{"formula": "hafnium(III) nitride", "sg": "Fm-3m", "case": "randomly placed W atoms on Hf sites, 6% of Hf sites, equivalent to 2.9 per 100 total lattice sites", "xc": "PBEsol", "typical nearest-neighbour W–W separation [Å]": 4.82, "typical nearest-neighbor distance from W to Hf [Å]": 3.03, "typical nearest-neighbor distance from W to N [Å]": 2.21, "typical nearest-neighbour Hf–Hf separation [Å]": 3.13, "typical nearest-neighbor distance from Hf to N [Å]": 2.22, "typical nearest-neighbour N–N separation [Å]": 3.13}
{"formula": "Al5W", "sg": "P6322", "case": "randomly placed Al atoms on W sites, 6.2 per 100 lattice sites, or 38% of the W sites", "xc": "PBEsol", "typical nearest-neighbour W–W separation [Å]": 4.86, "typical nearest-neighbor distance from W to Al [Å]": 2.74, "typical nearest-neighbour Al–Al separation [Å]": 2.74}
{"formula": "WSi2 with an amorphous structure", "case": "melt-quench model", "xc": "PBEsol", "remark": "not fully relaxed; a learned potential made the glass", "typical nearest W–W distance [Å]": 2.90, "typical distance from W to its nearest Si neighbor [Å]": 2.47, "typical nearest Si–Si distance [Å]": 2.46}